Simulation summary

rock-salt BaO [Fm-3m] / r2SCAN / ΔHf: -2.77 eV/atom; vs measured: formation enthalpy = -556.6 kJ/mol (rock-salt, 298 K)
AlSi2B4O6N4H [P-1, triclinic] / HSEsol / ΔHf: -2.16 eV/atom
Tc3Zr4BaSb [P4/nmm, tetragonal] / r2SCAN / volume per atom: 23.2 Å³ per atom
Mo2W2C3O2 [R-3m, rhombohedral], (01-15) surface / r2SCAN / surface energy: 3.21 J/m^2